Computed values

r²SCAN+U predicts that Fe3VO6 [Pc] has an energy of the lowest non-altermagnetic order relative to the lowest altermagnetic order of 26.1 meV per magnetic atom, a mean altermagnetic band splitting of 0.034 eV and a largest altermagnetic splitting between spin-up and spin-down bands of 0.12 eV.

r²SCAN+rVV10 predicts that Cs4AuCl5 [Amm2] has an E_f of -1.92 eV/atom.

r²SCAN+U gives alpha-MnO4S a calculated band gap of 5.15 eV.

r²SCAN+rVV10 predicts that MoSe4Tl2 [Pnma, orthorhombic] has a density of 6.50 g cm⁻³, a decomposition energy (negative if stable) of 91 meV per atom and an energy of cohesion of 3.52 eV/atom.

hybrid DFT (HSE06) gives LaLuO3 [C2/m] an average volume per atom of 14.7 Å3/atom.

hybrid DFT (HSE06) predicts that CuFeO6Sm2 [P2_1/c, monoclinic] (remark: 4f moments left out) has a net magnetic moment μ of 0.30 μ_B/atom.

DFT (PBE) predicts that TiOsP [Pnma] has an average volume per atom of 14.1 Å3/atom.

r²SCANh predicts that H3Na2Pd [Cmmm, orthorhombic] has a net magnetic moment μ of 0.00 μ_B/atom.

r²SCAN+rVV10 predicts that Fe2S4V [Pc, monoclinic] has an average volume per atom of 16.7 Å3/atom.

HSEsol predicts that olivine-type Mg2Se4Si has a calculated band gap of 3.01 eV.

r²SCAN+U+rVV10 predicts that Cs2CrF4 [P21/c] has a calculated minimum direct energy gap of 3.27 eV.

hybrid DFT (HSE06) predicts that CsLuO2 [R-3m] has an E_f of -2.65 eV/atom.

DFT (r2SCAN) gives GeHfTi3 [I4/mmm, tetragonal] a largest local moment of 0.71 μB, a magnetisation μ_0M of 0.16 T and a modulus of the electron spin polarization P(E_F) of 13 %.

r²SCAN+rVV10 gives zinc-blende CdSe [F-43m, cubic] (spin polarisation off) a density of 5.60 g cm⁻³ and an energy of cohesion of 2.74 eV/atom. Measurements on CdSe (P63mc) find a cohesive energy of 2.46 eV per atom (Born-Haber cycle). Measurements on CdSe (sphalerite, F-43m) find a density of 5.674 g/cm³.

r²SCAN+rVV10 predicts that Cl6NiPdTl2 [Fm-3m, cubic] has a net magnetic moment μ of 0.00 μ_B/atom.

r²SCAN+rVV10 gives Al5Bi2Br5Se8 [P3m1, trigonal] a density of 4.68 g cm⁻³, a decomposition energy (negative if stable) of 30 meV per atom and an energy of cohesion of 3.56 eV/atom.